Simulation summary

Within PBEsol ΔSCF on r2SCAN+rVV10 geometries, a Cl atom (bonded to Al of the surface) of reacted HCl (split into Cl (on Al) and H (on O)) on bare α-Al2O3 (0001) substrate (coverage 0.73 × 10¹⁴ cm⁻²) (remark: its lab check passed, but had no case like this; other products may be lower) is found to have a core-level Cl 2p3/2 binding energy (from the vacuum level of the adsorbate-free surface, calibrated to one measured line) of 203.70 eV.
Within r2SCAN ΔSCF on r2SCAN+rVV10 geometries, a Cl atom (in Cl4Si2; bonded to Si; one of 4 alike) of the adsorbed product of the step O-H* + O-Si(SiCl3)Cl2* → (O)2Si(SiCl3)Cl* + HCl (earlier: Si2Cl6 binds at O-H and loses Cl as HCl; SiCl3 = trichlorosilyl) on OH-terminated amorphous SiO2 (4.1 OH nm⁻²) (coverage 0.69 × 10¹⁴ cm⁻²) (remark: its lab check passed, but had no case like this; one small patch, and a learned potential made the glass; the surface is metastable, as it has a lower form; the product may have lower forms) is found to have a core-level Cl 2p3/2 binding energy (from the vacuum level of the adsorbate-free surface, calibrated to one measured line) of 205.74 eV.
Within r2SCAN ΔSCF on r2SCAN+rVV10 geometries, a Cl atom (bonded to Ru of the surface; one of 3 alike) of reacted SnCl4 (split into Cl3Sn (on O and Ru) and Cl (on Ru)) on Ru(0001) surface with a 1/4 ML p(2×2) oxygen adlayer in hcp hollow sites (coverage 0.99 × 10¹⁴ cm⁻²) (remark: its lab check passed, but had no case like this; other products may be lower) is found to have a core-level Cl 2p3/2 binding energy (from the Fermi level, calibrated to one measured line) of 197.92 eV.
Within r2SCAN ΔSCF on r2SCAN+rVV10 geometries, a Cl atom (in ClMoO2; bonded to Mo) of reacted MoO2Cl2 (split into ClMoO2 (on Ge and Si) and Cl (on Si)) on bare Si0.5Ge0.5(100), with buckled dimers (p(2×2)) (coverage 0.82 per nm²) (remark: its lab check passed, but had no case like this; one random arrangement of the alloy; other products may be lower; less sure, as electrons probably drifted into a level that the hole pulls down) is found to have a core-level Cl 2p3/2 binding energy (from the vacuum level of the adsorbate-free surface, calibrated to one measured line) of 204.00 eV.
A Cl atom (bonded to Ga of the surface) of reacted SiH2Cl2 (split into ClH2Si (on O) and Cl (on Ga)) on OH-terminated amorphous InGaZnO4 (6.9 OH nm⁻²) (coverage 0.86 × 10¹⁴ cm⁻²) was studied in r2SCAN ΔSCF on r2SCAN+rVV10 geometries (remark: its lab check passed, but had no case like this; one small patch, and a learned potential made the glass; the surface is metastable, as it has a lower form; other products may be lower), where its core-level Cl 2p3/2 binding energy (from the vacuum level of the adsorbate-free surface, calibrated to one measured line) equals 203.51 eV.
Within RPBE ΔSCF on r2SCAN+rVV10 geometries, a Cl atom (bonded to Al and 2 Ni of the surface) of reacted MoOCl4 (split into Cl3MoO (on Al and Ni) and Cl (on Al and Ni)) on bare NiAl (110) substrate (coverage 1.08 × 10¹⁴ cm⁻²) (remark: its lab check passed, but had no case like this; other products may be lower) is found to have a core-level Cl 2p3/2 binding energy (from the Fermi level, calibrated to one measured line) of 198.95 eV.
A Cl atom (bonded to Si) of intact adsorbed SiH3Cl on clean Cu(111) (coverage 1.14 × 10¹⁴ cm⁻²) was studied in PBEsol ΔSCF on r2SCAN+rVV10 geometries (remark: its lab check passed, but had no case like this; at best metastable, as a reacted form is lower), where its core-level Cl 2p3/2 binding energy (from the Fermi level, calibrated to one measured line) equals 199.10 eV.
Within RPBE ΔSCF on r2SCAN+rVV10 geometries, a Cl atom (in Cl4W; bonded to W, and to Ru of the surface) of reacted WCl6 (split into Cl4W (on Al and Ru) and 2 × Cl (on Al and Ru)) on bare RuAl (110) substrate (coverage 1.00 × 10¹⁴ cm⁻²) (remark: its lab check passed, but had no case like this; other products may be lower) is found to have a core-level Cl 2p3/2 binding energy (from the Fermi level, calibrated to one measured line) of 198.80 eV.
Within PBEsol ΔSCF on r2SCAN+rVV10 geometries, a Cl atom (in Cl3Hf; bonded to Hf; one of 3 alike) of reacted HfCl4 (split into Cl3FHf (with F from the slab, on F) and Cl (on Si)) on F-terminated Si(100)-(2×1) (one F per dimer atom) (coverage 0.85 × 10¹⁴ cm⁻²) (remark: its lab check passed, but had no case like this; other products may be lower) is found to have a core-level Cl 2p3/2 binding energy (from the vacuum level of the adsorbate-free surface, calibrated to one measured line) of 204.84 eV.
Within HSE06 ΔSCF on r2SCAN+rVV10 geometries, a Cl atom (bonded to Mo) of intact adsorbed MoO2Cl2 on OH-terminated amorphous HfO2 (6.7 OH nm⁻²) (coverage 0.84 × 10¹⁴ cm⁻²) (remark: its lab check passed, but had no case like this; one small patch, and a learned potential made the glass) is found to have a core-level Cl 2p3/2 binding energy (from the vacuum level of the adsorbate-free surface, calibrated to one measured line) of 203.70 eV.
A Cl atom (bonded to Zr, and to Ir of the surface; one of 2 alike) of intact adsorbed ZrCl4 on p(2×2)-O/Ir(111) (0.25 ML, fcc hollow) (coverage 0.98 × 10¹⁴ cm⁻²) was studied in PBEsol ΔSCF on r2SCAN+rVV10 geometries (remark: its lab check passed, but had no case like this), where its core-level Cl 2p3/2 binding energy (from the Fermi level, calibrated to one measured line) equals 198.33 eV.
A Cl atom (in ClH3NSi; bonded to Si) of the adsorbed product of the step N-SiHCl2* + NH3 → N-SiHCl(NH2)* + HCl (earlier: SiHCl3 binds at N-H and loses Cl as HCl) on (0001) face of beta-Si3N4 bearing 6.0 NH2 and 6.0 NH species per square nanometre (coverage 0.67 × 10¹⁴ cm⁻²) was studied in r2SCAN ΔSCF on r2SCAN+rVV10 geometries (remark: its lab check passed, but had no case like this; the product may have lower forms), where its core-level Cl 2p3/2 binding energy (from the vacuum level of the adsorbate-free surface, calibrated to one measured line) equals 204.03 eV.
Within HSE06 ΔSCF on r2SCAN+rVV10 geometries, a Cl atom (bonded to Si, and to Mg of the surface; Cl-Si 2.27 Å, Cl-surface Mg 2.55 Å; one of 2 alike) of intact adsorbed Si2Cl6 on bare MgO (100) substrate (coverage 0.71 × 10¹⁴ cm⁻²) (remark: its lab check passed, but had no case like this; a bond of the surface opens) is found to have a core-level Cl 2p3/2 binding energy (from the vacuum level of the adsorbate-free surface, calibrated to one measured line) of 203.26 eV.
Within RPBE ΔSCF on r2SCAN+rVV10 geometries, a Cl atom (in Cl2Si; bonded to Si) of reacted SiH2Cl2 (split into Cl2Si (on Rh) and 2 × H (on Rh)) on clean Rh(111) (coverage 1.01 × 10¹⁴ cm⁻²) (remark: its lab check passed, but had no case like this; other products may be lower) is found to have a core-level Cl 2p3/2 binding energy (from the Fermi level, calibrated to one measured line) of 198.97 eV.
An added Cl atom (bonded to 1 C at 1.79 Å; 0.9 Å into the amorphous SiO2 from the interface at the Si face (0001) of 4H-SiC) at a C dangling bond (backed by three C, a C on a Si site of the top layer) with added Cl (charge 0; at the interface at the Si face (0001) of 4H-SiC) in a stack of SiO2 on the polar faces of 4H-SiC (model 4) was studied in PBEsol ΔSCF on HSE06 geometries (remark: atoms' shifts narrowly missed their lab check; one small model of the interface), where its core-level Cl 2p3/2 binding energy (from the valence band maximum of 4H-SiC, calibrated to one measured line) equals 197.89 eV.
A Cl atom (in ClSi; bonded to Si; one of 2 alike) of reacted Si2Cl6 (split into 2 × ClSi (on Mo) and 4 × Cl (on Mo)) on bare Mo(110) (coverage 0.89 per nm²) was studied in RPBE ΔSCF on r2SCAN+rVV10 geometries (remark: its lab check passed, but had no case like this; other products may be lower), where its core-level Cl 2p3/2 binding energy (from the Fermi level, calibrated to one measured line) equals 199.01 eV.